Calculated properties

r2SCAN meta-GGA predicts that CaO has a CBM effective mass of 0.57 m0. When CaO (phase not stated) is measured, the electron mass is 0.68 m_e (700 to 800 K, polaron, Hall mobility).
r2SCAN meta-GGA predicts that ordered Mg₂Zn₀.₅Hg₀.₅As₂ (No. 156) (1 + 1 superlattice) has a CBM effective mass of 0.21 m0.